Simulation summary

1. Co(0001) deposited on KMgF$_{3}$(110): r2SCAN+rVV10 with HSE06 band edges n-type SBH 3.38 eV
2. Pb on InGaAs2(110): r2SCAN with HSE06 band edges (remark: this method failed a lab check: a barrier's change between two contacts on one III–V crystal; this method failed a lab check: a barrier's change between two nitrides or other such compounds on Si or Ge) n-type SBH 0.184 eV, p-type SBH 0.335 eV
3. TaN(11$\bar{2}$0) (P$\bar{6}$2m) on top of monoclinic Ga$_{2}$O$_{3}$(100): r2SCAN+rVV10 with HSE06 band edges (remark: this method failed a lab check: a barrier's change between two metals on one substrate) n-type SBH 1.11 eV, p-type SBH 3.06 eV
4. hexagonal WB$_{2}$(0001) on top of cubic ZnS(110): r2SCAN+rVV10 with HSE06 band edges (remark: this method failed a lab check: a barrier's change between two metals on one substrate) n-type SBH 0.758 eV, p-type SBH 2.65 eV
5. orthorhombic YGe$_{3}$(021) on top of cubic BeS(110): r2SCAN+rVV10 with HSE06 band edges (remark: this method failed a lab check: a barrier's change between two metals on one substrate) n-type SBH 1.55 eV, p-type SBH 2.53 eV
6. Pmmn Ag3Sn(001) on R-3c TeO3(10-11): r2SCAN+rVV10 with HSE06 band edges (remark: this method failed a lab check: a barrier's change between two metals on one substrate) n-type SBH -0.205 eV, p-type SBH 3.35 eV
7. face-centered cubic Ag(111) on top of antifluorite K$_{2}$S(111): r2SCAN+rVV10 with HSE06 band edges (remark: this method failed a lab check: a barrier's change between two metals on one substrate) n-type SBH 2.33 eV, p-type SBH 1.03 eV
8. hexagonal Nb$_{3}$Se$_{4}$(10$\bar{1}$0) on top of trirutile MgSb$_{2}$O$_{6}$(001): r2SCAN+rVV10 with HSE06 band edges (remark: this method failed a lab check: a barrier's change between two metals on one substrate) n-type SBH 0.612 eV, p-type SBH 2.66 eV
9. monolayer PtSe2 on Sb(01-12): r2SCAN+rVV10 with HSE06 band edges (remark: this method failed a lab check: a barrier's change between two contacts, against spectra) n-type SBH 0.626 eV, p-type SBH 1.12 eV
10. Ir(001) deposited on Y$_{2}$Si$_{2}$O$_{7}$(110): r2SCAN+rVV10 with HSE06 band edges n-type SBH 2.93 eV
11. MoSi$_{2}$(110)/ML antimonene junction: r2SCAN+rVV10 with HSE06 band edges (remark: this method failed a lab check: a barrier's change between two contacts, against spectra) n-type SBH 0.601 eV, p-type SBH 0.868 eV
12. rutile-type RuO$_{2}$(100) on top of cubic GaN(110): r2SCAN+rVV10 with HSE06 band edges (remark: this method failed a lab check: a barrier's change between two metals on one substrate) n-type SBH 1.79 eV, p-type SBH 1.21 eV
13. In on Si(110): r2SCAN with HSE06 band edges n-type SBH 0.713 eV, p-type SBH 0.406 eV [lab value: In on Si: Schottky barrier for electrons 0.66 eV (n-type Si, electrochemically deposited polycrystalline metal, I-V)]
14. cubic TiRu(100) on top of cubic BaSnO$_{3}$(100), lattice match 2: r2SCAN+rVV10 with HSE06 band edges (remark: this method failed a lab check: a barrier's change between two metals on one substrate) n-type SBH -0.939 eV, p-type SBH 3.52 eV
15. hexagonal C(0001) on top of orthorhombic MoO$_{3}$(100): r2SCAN+rVV10 with HSE06 band edges (remark: this method failed a lab check: a barrier's change between two metals on one substrate) n-type SBH 0.315 eV, p-type SBH 2.89 eV
16. Ti$_{5}$Ge$_{3}$ on Si(110): r2SCAN with HSE06 band edges n-type SBH 0.314 eV, p-type SBH 0.805 eV
17. hexagonal Ti$_{2}$AlC(0001) on top of monoclinic In$_{2}$Ge$_{2}$O$_{7}$(110): r2SCAN+rVV10 with HSE06 band edges (remark: this method failed a lab check: a barrier's change between two metals on one substrate) n-type SBH -0.365 eV, p-type SBH 4.24 eV
18. monolayer WSi2N4 on W(110): r2SCAN+rVV10 with HSE06 band edges (remark: this method failed a lab check: a barrier's change between two contacts, against spectra) n-type SBH 1.07 eV, p-type SBH 1.63 eV
19. hexagonal YSi$_{2}$(10$\bar{1}$0) on top of tetragonal InGaP$_{2}$(001) [zincblende (100)]: r2SCAN+rVV10 with HSE06 band edges (remark: this method failed a lab check: a barrier's change between two metals on one substrate) n-type SBH 0.406 eV, p-type SBH 1.37 eV
20. face-centered cubic Au(100) on top of cubic BP(100): r2SCAN+rVV10 with HSE06 band edges (remark: this method failed a lab check: a barrier's change between two metals on one substrate) n-type SBH 1.16 eV, p-type SBH 0.791 eV [lab value: Au on BP: Schottky barrier for holes 0.87 eV (300 K, p-type, atomically clean surface, photoresponse)]
21. Mo$_{2}$C on ZnS(001): r2SCAN with HSE06 band edges (remark: this method failed a lab check: a barrier's change between two contacts on one III–V crystal; this method failed a lab check: a barrier's change between two nitrides or other such compounds on Si or Ge) n-type SBH 1.14 eV, p-type SBH 2.22 eV
22. Al on InGaAs$_{2}$(110): r2SCAN with HSE06 band edges (remark: this method failed a lab check: a barrier's change between two contacts on one III–V crystal; this method failed a lab check: a barrier's change between two nitrides or other such compounds on Si or Ge) n-type SBH -0.0904 eV, p-type SBH 0.609 eV
23. Ir(001) deposited on La-terminated La$_{2}$SiO$_{5}$(010): r2SCAN+rVV10 with HSE06 band edges n-type SBH 3.06 eV
24. rutile-type RuO$_{2}$(100) on top of cubic BaZrO$_{3}$(100): r2SCAN+rVV10 with HSE06 band edges (remark: this method failed a lab check: a barrier's change between two metals on one substrate) n-type SBH 2.57 eV, p-type SBH 2.11 eV
25. Pm-3m ScPt3(111) on R-3c Al2O3(0001): r2SCAN+rVV10 with HSE06 band edges (remark: this method failed a lab check: a barrier's change between two metals on one substrate) n-type SBH 4.83 eV, p-type SBH 3.36 eV
26. Sb(0001)/ML MoSe$_{2}$ junction: r2SCAN+rVV10 with HSE06 band edges (remark: this method failed a lab check: a barrier's change between two contacts, against spectra) n-type SBH 0.384 eV, p-type SBH 1.42 eV
27. cubic LaPb$_{3}$(110) on top of cubic CaO(100), lattice match 2: r2SCAN+rVV10 with HSE06 band edges (remark: this method failed a lab check: a barrier's change between two metals on one substrate) n-type SBH 1.58 eV, p-type SBH 3.73 eV
28. hexagonal Ti(10$\bar{1}$1) on top of cubic BaSnO$_{3}$(110), lattice match 3: r2SCAN+rVV10 with HSE06 band edges (remark: this method failed a lab check: a barrier's change between two metals on one substrate) n-type SBH -0.916 eV, p-type SBH 3.50 eV
29. face-centered cubic Ag(100) on top of sodalite-type Ca$_{4}$Al$_{6}$O$_{13}$(100): r2SCAN+rVV10 with HSE06 band edges (remark: this method failed a lab check: a barrier's change between two metals on one substrate) n-type SBH 1.40 eV, p-type SBH 4.20 eV
30. tetragonal TaAs(103) on top of cubic CdF$_{2}$(111): r2SCAN+rVV10 with HSE06 band edges (remark: this method failed a lab check: a barrier's change between two metals on one substrate) n-type SBH 0.302 eV, p-type SBH 4.92 eV
31. ZrSiTe/ML PtSe$_{2}$ junction: r2SCAN+rVV10 with HSE06 band edges (remark: this method failed a lab check: a barrier's change between two contacts, against spectra) n-type SBH 0.941 eV, p-type SBH 0.800 eV
32. hexagonal Ti(10$\bar{1}$1) on top of hexagonal CaTa$_{4}$O$_{11}$(11$\bar{2}$0): r2SCAN+rVV10 with HSE06 band edges (remark: this method failed a lab check: a barrier's change between two metals on one substrate) n-type SBH 0.510 eV, p-type SBH 4.44 eV